Computed values

Task: estimate the PBEsol result for V substituting for Mo (next to 6 Mo and 2 Nb) in NbW3Mo8 (Cmmm) (12.5% V).
Answer: density of states within about 0.4 eV of the Fermi level 0.541 states/eV per atom

Task: estimate the SG4 result for a neutral H interstitial in Ag5Cu6Al (Cm) (36-atom cell).
Answer: density of states within about 0.4 eV of the Fermi level 0.274 states/eV per atom

Q: What does PBEsol give for a neutral titanium vacancy (next to 1 Al, 8 Ru and 5 Ti) in Ti<sub>2</sub>Ru<sub>3</sub>Ni<sub>2</sub>Al<sub>3</sub> (#99) (40-atom cell)?
A: The density of states within about 0.4 eV of the Fermi level is 0.463 states/eV per atom.

Q: What does HSE06 give for a neutral interstitial helium atom in Y<sub>3</sub>Si<sub>2</sub> (#127) (30-atom cell)?
A: The density of states within about 0.4 eV of the Fermi level is 0.621 states/eV per atom.

Q: What does HSE12 give for a potassium dopant on a barium site in BaSi<sub>2</sub> (barium disilicide) (#191) (1 in 12)?
A: The density of states within about 0.4 eV of the Fermi level is 0.414 states/eV per atom.

Task: estimate the HSE06 result for a substitutional tungsten atom in fcc nickel (12.5% W).
Answer: density of states within about 0.4 eV of the Fermi level 0.618 states/eV per atom, spin polarisation near the Fermi level -25.70 %, net spin moment of the cell 2.022 μB and largest spin moment on one atom 1.141 μB

Q: What does HSE06 give for a platinum dopant on a palladium site (next to 8 Au and 4 Pd) in Pd<sub>3</sub>Au<sub>4</sub>Bi (#139) (1 in 15)?
A: The density of states within about 0.4 eV of the Fermi level is 0.315 states/eV per atom.

Task: estimate the HSE06 result for Fe<sub>6</sub>GaGe (#187).
Answer: density of states within about 0.4 eV of the Fermi level 0.410 states/eV per atom, spin polarisation near the Fermi level -38.20 % and largest spin moment on one atom 2.931 μB